Calculated properties

With transition-state theory on r²SCAN+rVV10, we obtain for the reaction Ge-O + HCl → Ge-Cl + H-O of one molecule with one Ge-O bond in amorphous phase of GeO$_{2}$ (attack at the Ge of one GeO4 unit, 1.74 Å bond taken as typical, leaving O shared by 2 Ge with a bridging angle of 126°) (remark: not checked against measurements; a learned potential made the glass; may be several orders of magnitude too high; the highest of 2 saddles; rough, as the saddle's unstable mode wasn't resolved; the attacked bond doesn't fully break; no tunnelling or back reaction) a log10 of the rate constant in s⁻¹ from the pre-reaction complex at 25 °C of -2.9 and a log10(r/s⁻¹) for the per-bond rate r at 25 °C and an equilibrium gas pressure of 1 bar of -7.5.